Computed values

- V12Cu3Ga4AlN4 (R3), (0001) surface: DFT (PBEsol) surface energy 2.68 J m⁻²
- HfFeMnN₃ (I4/mmm): DFT (r2SCAN) net magnetization 0.57 μ_B/atom
- Fe₂Mn₂Ni₂Zn₂Sm₄Ba₄O₂₁ (P-4m2), transition: Néel: r2SCAN fit to orders, Monte Carlo Néel temperature from energy mapping 100 K
- VNb₆Ge (Pm-3): DFT (r2SCAN) net magnetization 0.10 μ_B/atom
- B2AsP (I-42d): r2SCAN+rVV10 E_form -0.30 eV per atom
- Ru₂MnSe₅ (Cmc2₁): r2SCAN+rVV10 calculated smallest valence-to-conduction band separation at the same k-point 0.49 eV
- BeB2C2 (P-3m1): DFT (r2SCAN) modulus of rigidity 84 GPa, Young's modulus 204 GPa
- InNiLa₂O₆ (P-1): r2SCAN+U E_form -2.65 eV per atom
- RaTe₃ (P4bm): AFQMC on cohesion (against r2SCAN+rVV10) AFQMC correction to the cohesive energy -0.17 eV per atom
- Fe₂BiSbO₈ (P2): r2SCAN+U E_form -1.47 eV per atom
- SnTl₂Pd₂ (P-3m1), non-spin-polarized: r2SCAN+rVV10 volume per atom 21.3 Å³ per atom
- YSr₂PSe₆ (P-1): DFT (r2SCAN) E_form -1.48 eV per atom
- chalcopyrite BeSiN2 (I-42d): DFT (r2SCAN) modulus of rigidity 188.4 GPa, Young's modulus 447 GPa
- Co₃Sb₄ (C2/m): r2SCAN+rVV10 E_form -0.01 eV per atom
- VIrO₃ (P4/nmm): r2SCAN+U (remark: the magnetic order is undecided) net magnetization 0.02 μ_B/atom
- Be(NO3)F (R32): hybrid DFT (HSE06) calculated energy gap 5.80 eV
- Fe6O8(OH)2·H2O (C2): the RPA on the spins' coupling (on r2SCAN+U's orbitals) E_AFM − E_FM (RPA) -224 meV per magnetic atom
- BiAg₂IO₆ (R3): r2SCAN+rVV10 net magnetization 0.00 μ_B/atom
- SnCdSr (P6₃mc), (10-11)-oriented surface: r2SCAN+rVV10 surface energy 0.93 J m⁻²
- TiAl₃O₅N (P1): DFT (r2SCAN) E_form -2.92 eV per atom
- Mn₅Zn₃O₈ (I-43m): r2SCAN+U modulus of rigidity 31 GPa, Young's modulus 85 GPa
- In₂Pt₅Ba (Pnnm): PET-MAD, harmonic, on a structure that the potential relaxed and DFT didn't frequency of the softest zone-centre optic mode with a machine-learning interatomic potential (negative when imaginary) 32 1/cm, ML-potential frequency of the top Gamma-point phonon excluding the LO shift 179 1/cm, phonon ω_min over cell-doubling q (ML potential, < 0 if imaginary) 21 1/cm, MLIP minimum phonon frequency ω_min (negative if imaginary, otherwise 0) 0 1/cm, MLIP maximum phonon frequency 187 1/cm, ⟨ω_ph⟩ (ML potential) 102 1/cm
- HfN (R-3m), (01-12)-oriented surface: DFT (r2SCAN) work function 3.67 eV [lab value: HfN (Fm-3m): work function = 3.7 eV]
- Al₃FeRb₂ (P4/nmm): DFT (r2SCAN) net magnetization 0.00 μ_B/atom